low-density amorphous structure of InGaZnO₄ at 5.24 grams per cubic centimetre, O atom (neighbours Zn at 1.98 Å (which has 4 O), Zn at 1.99 Å (4 O), In at 2.20 Å (3 O), In at 2.30 Å (6 O); 5.43 Å from the defect) at an O vacancy holding one H (charge 0; as H on metal; the missing O was bonded to 2 Ga and 1 Zn; nearest metals Zn at 1.8 Å, Ga at 2.0 Å, Ga at 2.8 Å, Ga at 3.7 Å and Ga at 4.0 Å) by LAK on r2SCAN geometries (remark: a learned potential made the glass; this form is never the stable one in HSE06) -> s-orbital spin population in the atom's PAW sphere 0.008 electrons, p spin population ρ_p inside the atom's PAW sphere 0.062 electrons